Computed values

According to r²SCAN+rVV10, a top Hf atom (originally bonded to 6 O) carrying 2 CF3COO (the surface has 2 H on its O atoms) on bare monoclinic HfO2(-111) (1.31 nm² cell) (remark: a state may be metastable) has a Bader charge q of the hafnium atom of 2.75 e, a combined Bader charge of the ligands of -1.56 e, an outward displacement Δz of the hafnium atom of -0.02 Å, a d_min(Hf–surface) of 2.04 Å and a CN of Hf to the surface (remaining bonds, excluding ligands) of 5.